Calculated properties

| Crystal | Space group | System | Functional | Remark | Result |
|---|---|---|---|---|---|
| AgO8Te2Y | I-4, no. 82 | Te-site vanadium (site 1 of 2), 1 in 8 | DD-r2SCANH | - | net spin magnetization integrated over the cell 1 Bohr magnetons |
| NaCaCrH6 | F-43m | Mn substituting for Cr, 1 in 4 | LDA | - | net spin magnetization integrated over the cell 11 Bohr magnetons; largest atomic spin magnetic moment 3.111 Bohr magnetons |
| stibnite Sb2S3 | Pnma | V substituting for Sb (3-fold site), 1 in 16 | rVV10 | - | net spin magnetization integrated over the cell 2 Bohr magnetons; largest atomic spin magnetic moment 1.755 Bohr magnetons |
| GdNbO4 | C2/c, no. 15 | Cu_{Nb}, 1 in 4 | r²SCAN | - | net spin magnetization integrated over the cell 28 Bohr magnetons; largest atomic spin magnetic moment 6.923 Bohr magnetons |
| CdSe3Zn2 | I-4m2, no. 119 | Ag_{Cd}, 1 in 5 | HSE06 | doubtful | net spin magnetization integrated over the cell 0.500 Bohr magnetons; largest atomic spin magnetic moment 0.071 Bohr magnetons |
| Br2IK | R-3m, no. 166 | neutral v_{K}, 28-atom cell | PBEsol | doubtful | net spin magnetization integrated over the cell 0.498 Bohr magnetons; largest atomic spin magnetic moment 0.032 Bohr magnetons |
| ordered Mg0.25Zn0.75Se0.75Te0.25 | P3m1, no. 156 | Bi_{Te}, 1 in 4 | r2SCAN+D4 | doubtful: the moment doesn't fit the electron count, so bands are partly filled on this k-mesh | net spin magnetization integrated over the cell 0.556 Bohr magnetons; largest atomic spin magnetic moment 0.138 Bohr magnetons |
| Li2NiO3 | C2/m, no. 12 | Cu_{Ni}, 1 in 8 | r²SCAN | - | net spin magnetization integrated over the cell 1 Bohr magnetons; largest atomic spin magnetic moment 0.474 Bohr magnetons |
| ordered Sc0.375Ga0.25Al0.375N | P3m1, no. 156 | Fe_{Ga} (site 2 of 2), 1 in 6 | r²SCAN | - | net spin magnetization integrated over the cell 5 Bohr magnetons; largest atomic spin magnetic moment 3.783 Bohr magnetons |
| Br4Mo | C2/m, no. 12 | Se_{Br} (site 1 of 3), 1 in 24 | LDA | doubtful: the moment doesn't fit the electron count, so bands are partly filled on this k-mesh | net spin magnetization integrated over the cell 0.531 Bohr magnetons; largest atomic spin magnetic moment 0.175 Bohr magnetons |
| NiO2Te | P1, no. 1 | neutral v_{Ni} (site 4 of 4), 32-atom cell | r²SCAN | - | net spin magnetization integrated over the cell 2 Bohr magnetons; largest atomic spin magnetic moment 1.427 Bohr magnetons |
| BiK2Rb | Fm-3m, no. 225 | Sr_{Rb}, 1 in 8 | HSEsol | doubtful | net spin magnetization integrated over the cell 1 Bohr magnetons |
| alpha-Cu3V2O8 | P-1 | Bi substituting for Cu (4-fold site), 1 in 6 | GAM | doubtful: the moment doesn't fit the electron count, so bands are partly filled on this k-mesh | net spin magnetization integrated over the cell 3.14 Bohr magnetons; largest atomic spin magnetic moment 0.471 Bohr magnetons |
| PbMn2I6 | C2/m | neutral I vacancy (next to 1 Mn and 2 Pb), 36-atom cell | BEEF-vdW | - | net spin magnetization integrated over the cell 39 Bohr magnetons; largest atomic spin magnetic moment 4.401 Bohr magnetons |
| Nb4O12V | P1, no. 1 | Mo_{Nb} (site 2 of 4), 1 in 8 | MS-B86bl | - | net spin magnetization integrated over the cell 3 Bohr magnetons; largest atomic spin magnetic moment 1.738 Bohr magnetons |
| In4Al4P3As5 | Cm | neutral In vacancy (site 4 of 4), 32-atom cell | r2SCAN+D3(BJ) | doubtful: the moment doesn't fit the electron count, so bands are partly filled on this k-mesh | net spin magnetization integrated over the cell 2.082 Bohr magnetons; largest atomic spin magnetic moment 0.450 Bohr magnetons |
| O8Sr3V2 | R-3m, no. 166 | Zn_{V}, 1 in 4 | r2SCAN+rVV10 | - | net spin magnetization integrated over the cell 3 Bohr magnetons; largest atomic spin magnetic moment 0.651 Bohr magnetons |
| hexagonal perovskite Ba5Nb4O15 | - | In_{Nb} (3-fold site), 1 in 4 | AM05 | - | net spin magnetization integrated over the cell 2 Bohr magnetons; largest atomic spin magnetic moment 0.609 Bohr magnetons |
| Gd2Sn2O7 | Fd-3m | Si substituting for O (next to 4 Gd), 1 in 28 | PBEsol | - | net spin magnetization integrated over the cell 58 Bohr magnetons; largest atomic spin magnetic moment 6.850 Bohr magnetons |
| FeSi2 | Cmce, no. 64 | Mn_{Fe} (site 1 of 2), 1 in 8 | PBEsol | - | net spin magnetization integrated over the cell 1 Bohr magnetons; largest atomic spin magnetic moment 0.837 Bohr magnetons |
| hexagonal MoTe2 | - | Ca_{Mo}, 1 in 8 | LDA | - | net spin magnetization integrated over the cell 0.000 Bohr magnetons; largest atomic spin magnetic moment 0.000 Bohr magnetons |
| Fe15Ni | Pm-3m | neutral Fe vacancy (site 4 of 4), 32-atom cell | r2SCAN+rVV10 | doubtful | net spin magnetization integrated over the cell 79.54 Bohr magnetons |
| F6NiPd | R-3, no. 148 | Cu_{Ni}, 1 in 4 | LDA | - | net spin magnetization integrated over the cell 7 Bohr magnetons; largest atomic spin magnetic moment 1.563 Bohr magnetons |
| ordered ZnGe0.5Si0.5N2 | I-42m, no. 121 | neutral v_{Si}, 40-atom cell | PBEsol | - | net spin magnetization integrated over the cell 3.998 Bohr magnetons; largest atomic spin magnetic moment 0.487 Bohr magnetons |
| HS2Sb | P-1, no. 2 | neutral v_{Sb}, 32-atom cell | r2SCAN+D3(BJ) | - | net spin magnetization integrated over the cell 1 Bohr magnetons; largest atomic spin magnetic moment 0.177 Bohr magnetons |
| InMoO4F | C2/m | V substituting for Mo, 1 in 4 | r2SCAN+D3(BJ) | doubtful: it relaxed to a cell whose proportions differ from the given one's by over 8% | net spin magnetization integrated over the cell 1 Bohr magnetons; largest atomic spin magnetic moment 0.490 Bohr magnetons |
| Ag2BC11F10 | Cm | far pair | r2SCAN+D4 | - | net spin magnetization integrated over the cell 0.000 Bohr magnetons; largest atomic spin magnetic moment 0.131 Bohr magnetons; binding energy E_b of the defect pair (negative for attraction) -0.004 eV |
| CuO3Si | Pmma, no. 51 | As_{O} (2-fold site), 1 in 24 | r2SCAN+rVV10 | not the ground state | net spin magnetization integrated over the cell 9 Bohr magnetons; largest atomic spin magnetic moment 0.795 Bohr magnetons |
| BiLaO6Sc2 | Pmm2, no. 25 | neutral v_{Sc}, 30-atom cell | PBEsol | - | net spin magnetization integrated over the cell 1 Bohr magnetons; largest atomic spin magnetic moment 0.510 Bohr magnetons |
| MnPtSe4 | C2/m, no. 12 | Mn-site vanadium, 1 in 6 | vdW-DF2 | not the ground state; doubtful: the moment doesn't fit the electron count, so bands are partly filled on this k-mesh | net spin magnetization integrated over the cell 16.34 Bohr magnetons; largest atomic spin magnetic moment 3.089 Bohr magnetons |
| RbMgBiCl6 | P312 | neutral Cl vacancy, 27-atom cell | r²SCAN | - | net spin magnetization integrated over the cell 1 Bohr magnetons; largest atomic spin magnetic moment 0.416 Bohr magnetons |
| ZnAl2GeN4 | I-42m | Bi substituting for Ge, 1 in 5 | LDA | - | net spin magnetization integrated over the cell 0.925 Bohr magnetons; largest atomic spin magnetic moment 0.135 Bohr magnetons |